Q: What does optB88-vdW//r²SCAN+rVV10 give for the reaction C4H12NSi* → CH3* + C3H9NSi* at a full inhibitor layer of bis(dimethylamino)dimethylsilane (bound by SiMe2(NMe2)2 → SiC4H12N* + C2H6N*; 1.1 per nm²) on pristine (100) surface of TiN (supercell area of 1.78 nm²) (remark: r2SCAN+rVV10 missed its lab check on layers' densities and losses)?
A: The energy barrier to reaction is 1.75 eV.

Q: What does HSE06-D3(BJ)//r²SCAN+rVV10 give for the reaction Si(nPr)(OMe)3 → Si(nPr)(OMe)2* + OMe* (with one of the surface's OH pulled off it and onto the Si in the product's settled form, so that the unit has no bond to the surface; Si(nPr)(OMe)3 = trimethoxy(propyl)silane) on Cu2O(100) surface bearing 5.6 bridging OH groups per nm², representing the native oxide of copper (supercell area of 1.43 nm²) (remark: r2SCAN+rVV10 missed its lab check on barriers; a lower path may exist)?
A: The E_a from the adsorbed state is 1.30 eV and the ΔE‡ relative to the separated reactants is 0.11 eV.

Task: estimate the rev-vdW-DF2//r²SCAN+rVV10 result for the reaction O-H* + SiH3(nBu) → O-SiH2(nBu)* + H2 (SiH3(nBu) = butylsilane) on a-HfO2 with an OH site density of 6.7 sites/nm² (supercell area of 1.19 nm²) (remark: r2SCAN+rVV10 missed its lab check on barriers; a lower path may exist; one patch of a glass that a learned potential made).
Answer: E_a from the adsorbed state 1.23 eV and ΔE‡ relative to the separated reactants 0.53 eV

Task: estimate the RPBE//r²SCAN+rVV10 result for the reaction CH3S* + H2 → MeSH + H* at a full inhibitor layer of methanethiol (bound by MeSH → CH3S* + ½ H2; 8.1 per nm²) on W(110) (clean surface) (supercell area of 1.48 nm²) (remark: r2SCAN+rVV10 missed its lab check on layers' densities and losses; a higher saddle may lie on the way).
Answer: E_a from the adsorbed state 1.57 eV and ΔE‡ relative to the separated reactants 1.64 eV

Task: estimate the HSE06-D3(BJ)//r²SCAN+rVV10 result for the reaction C2F3O2* + H2O → CF3COOH + OH* at a full inhibitor layer of CF3COOH (bound by CF3COOH + OH* → C2O2F3* + H2O; 3.4 per nm²) on amorphous SiO2 with 4.1 OH per nm² (1.45 nm² cell) (remark: r2SCAN+rVV10 missed its lab check on layers' densities and losses; an unconfirmed saddle; one patch of a glass that a learned potential made; the slab has a lower form).
Answer: E_a from the adsorbed state 0.77 eV and ΔE‡ relative to the separated reactants 0.25 eV

Task: estimate the RPBE//r²SCAN+rVV10 result for the reaction Ru(EtCp)(NC4H4) → C11H12NRu* + H* (by C-H scission; Ru(EtCp)(NC4H4) = (ethylcyclopentadienyl)(pyrrolyl)ruthenium) on bare Pt(111) (1.07 nm² cell) (remark: r2SCAN+rVV10 missed its lab check on barriers; a lower, reacted state exists; its electronic state is in doubt).
Answer: E_a from the adsorbed state 1.13 eV

Task: estimate the r²SCAN+rVV10 result for the reaction Ru(dmbd)(CO)3 → Ru(dmbd)(CO)2* + CO* (Ru(dmbd)(CO)3 = tricarbonyl(2,3-dimethylbutadiene)ruthenium) on pristine (110) surface of NiAl (supercell area of 0.92 nm²) (remark: this method missed its lab check on barriers; a higher saddle may lie on the way; the adsorbed molecule has a nearly broken bond).
Answer: E_a from the adsorbed state 0.00 eV

Task: estimate the optB88-vdW//r²SCAN+rVV10 result for the reaction C8H11O2Si* + H* → C6H6 + C2H6O2Si* at a full inhibitor layer of trimethoxy(phenyl)silane (bound by SiPh(OMe)3 + H* → SiC8H11O2* + CH4O; 1.8 per nm²) on a-Al2O3 with an OH site density of 7.2 sites/nm² (supercell area of 1.11 nm²) (remark: r2SCAN+rVV10 missed its lab check on layers' densities and losses; one patch of a glass that a learned potential made; the slab has a lower form).
Answer: energy barrier to reaction 1.33 eV and E_rxn, separated final state 1.47 eV